Calculated properties

transition-state theory on r2SCAN+rVV10 gives the reaction [C2H3O2]* + CoCp2 → C5H5* + [C2H3O2]Co(C5H5) (CoCp2 = bis(cyclopentadienyl)cobalt) at a full inhibitor layer of acetic acid (bound by AcOH + OH* → C2H3O2* + H2O; 3.4 per nm²) on a-SiO$_2$ with an OH site density of 4.1 sites/nm² (cell footprint 1.45 nm², gas pressure set to 10 Pa) (remark: not checked against measurements; a higher saddle may lie on the way; from a constrained structure, not a true saddle; one patch of a glass that a learned potential made; the slab has a lower form; with estimated vibrations) a log10 of the net rate per site in s⁻¹, ignoring competing reactions (150 °C) of -13.0, a log10 of the net rate per site in s⁻¹, ignoring competing reactions (250 °C) of -10.8 and a log10 of the net rate per site in s⁻¹, ignoring competing reactions (350 °C) of -9.2.
one-shot HSE06 on r2SCAN+rVV10 orbitals and geometries gives a slab model of the monoclinic Hf$_{0.5}$Zr$_{0.5}$O$_2$ ($\bar{1}$11) surface (P21/c, free-standing, 5 cation layers) (Hf planes alternating with Zr planes, HF coverage: 4 per 44 Å² cell on each face) (remark: not checked against measurements; sensitive to the arrangement of H) a change in ionisation energy from the bare film (from the bulk band edge, mean of both faces) of -0.47 eV.